DFT results

| Formula | Case | Functional | Closest Cu-Al separation at the solute atom [Å] | Closest Cu-Sc separation at the solute atom [Å] | Volume of the Voronoi polyhedron around the Cu solute [Å^3] |
|---|---|---|---|---|---|
| Σ5 (310)[001] symmetric tilt CSL boundary in L1₂ Al₃Sc with Al substituted by Cu | most favorable segregation site, 1 solute per 1.06 nm² | r²SCAN | 2.56 | 3.08 | 15.8 |